Simulation summary

crystal & symmetry & case & theory & remark & result \\
\hline
Hf2N2O (101) surface & I4/mmm & 11.2 Å slab & HSE06@PBE & - & calculated minimum direct band gap 3.972 eV \\
Ge3Si5 & R3m & neutral Ge vacancy (site 1 of 3), 32-site supercell & PBEsol & - & average outward displacement of the defect's nearest neighbors -0.616 Å; greatest distance moved by any host atom 2.062 Å \\
CGeSn2 & P-4m2 & substitutional Sb impurity at the Sn site, substituted fraction x = 1/16 & r2SCAN & - & lattice parameter a 3.946 Å; unit-cell edge length c 5.645 Å; doped-site bond distance d_avg, averaged over the 4 nearest neighbours 2.444 Å; volume change per atom 0.434 % \\
Al2Ga3InN6 & P31m & - & r2SCAN & - & total (electronic + ionic) dielectric constant 9.8 \\
Ba2Hf7O16 & R-3 & neutral O vacancy (site 3 of 4), 25-atom host supercell, chemical potentials taken from the elemental phases & SevenNet-0 (machine-learned potential) & - & ΔEf 6.95 eV \\
TiSnS4 & P-3m1 & neutral S vacancy (next to 3 Ti), 24-atom cell & PBE+D3(BJ) & - & average outward displacement of the defect's nearest neighbors 0.272 Å; greatest distance moved by any host atom 0.276 Å \\
AgAl2Cu & R3m & - & PBE & doubtful & average electron speed at the Fermi level 8.106 10⁵ m/s \\
KMgSb & P6_3mc & substitutional Ge impurity at the Sb site, substituted fraction x = 1/8 & PBEsol & doubtful: the moment doesn't fit the electron count, so bands are partly filled on this k-mesh & total magnetic moment per cell 0.557 μ_B; maximum local spin moment 0.128 μ_B \\